Crystal	Symmetry	Case	Theory	Remark	Result
W2TaMo3	No. 35	cell parameters taken from Ti2TaMo3	DFT (PBEsol)	-	electron-phonon mass enhancement parameter λ 0.291; electron mean free path at 300 K 16.34 nm
MnCo2In	No. 225	-	DFT (PBEsol)	-	c12 157.8 GPa; c44 112.0 GPa; highest spin moment of any atom 2.886 Bohr magnetons; polycrystalline Poisson's ratio ν (Hill average) 0.327; speed of sound (longitudinal, polycrystalline) 5.425 km/s; speed of sound (shear waves, polycrystal) 2.749 km/s
ordered In0.75Ga0.25Se0.75S0.25	No. 8	+1% uniaxial strain parallel to [001]	r2SCAN+D3(BJ)	-	atomic volume 27.7 Å3/atom
Ba4BiTeSBr	No. 119	-	r2SCAN+SOC	-	ΔEf -1.98 eV atom⁻¹
Ba2Ag5BiSe3S3	No. 8	-	rev-vdW-DF2	-	directionally averaged hole effective mass (harmonic mean) 0.930 m₀
B2 ZrCo	No. 221	-	r2SCAN meta-GGA	not the ground state; without LO-TO splitting	highest Γ-point phonon frequency 194 cm-1
BaCa2Al	No. 123	cell parameters taken from BaCa2Mg	r2SCAN+SOC	-	average vF 3.412 10⁵ m/s
Cs2AgScCl6	Fm-3m	-	HSE06 hybrid DFT	-	theoretical band gap Eg 4.93 eV
LaHBrI	No. 186	-	HSE06+D3	-	atomic volume 28.2 Å3/atom
Pt2Co4AlGa5	I4/mmm	-	SevenNet-l3i5 (machine-learned potential)	without LO-TO splitting	highest Γ-point phonon frequency 313 cm-1
Ta2TiMoP4	P3m1	-	r2SCAN meta-GGA	-	near-Fermi-level density of states (DOS, window half-width ≈ 0.2 eV) 0.316 states/eV per atom
Al4NAs2Sb	No. 82	-	DFT (PBEsol)	-	modulus of rigidity (Hill average) 41.70 GPa; Hill Young's modulus EH 107.4 GPa; c11 124.7 GPa; c12 64.06 GPa; c13 66.65 GPa; c33 114.1 GPa